Q: What does TASK give for an O vacancy with added NH near the interface of amorphous SiO2 on amorphous InGaZnO4 (distance from interface 1 into the amorphous InGaZnO4: 1.3 Å) (remark: one site in one model; the glass itself may hold the carrier; the passivant doesn't stay bonded at the defect; includes a wider rearrangement of the stack; the same calculation in HSE06 missed its lab check)?
A: The (+3/0) charge transition level above the VBM of amorphous InGaZnO4 is 0.18 eV.

Task: estimate the TASK result for an O vacancy with 2 neighboring O replaced by 2 N, near the a-Al2O3/a-InGaZnO4 interface (distance from interface 1 into the amorphous Al2O3: 1.2 Å) (remark: one site in one model; the glass itself may hold the carrier; the defect moves or rebonds away from this site; includes a wider rearrangement of the stack; the same calculation in HSE06 missed its lab check).
Answer: (+3/0) charge transition level above the VBM of amorphous InGaZnO4 0.56 eV